formula  space group  case  functional  result
Hg4SSeTe2  Pmm2  -  revPBE  N(E) within ~0.2 eV of E_F 0.500 states/eV per atom
Ga1 Mg4 Sb1  R-3m, #166  -  LDA  N(E) within ~0.2 eV of E_F 0.141 states/eV per atom
Mo1 Nb1  Pm-3m, #221  -  PBEsol  N(E) within ~0.2 eV of E_F 0.564 states/eV per atom; Fermi-surface average of v_F 8.698 10⁵ m/s; Voigt–Reuss–Hill shear modulus 89.50 GPa; Young's modulus (Voigt–Reuss–Hill average) 238.4 GPa; elastic tensor component C11 409.2 GPa; elastic tensor component C12 149.6 GPa
HfWO4  P4/mmm  +2% biaxial strain in the (110) plane  PBEsol  N(E) within ~0.2 eV of E_F 0.779 states/eV per atom; ΔE vs. the undeformed cell 13.94 meV/atom; mean biaxial stress (tension positive) 10.90 GPa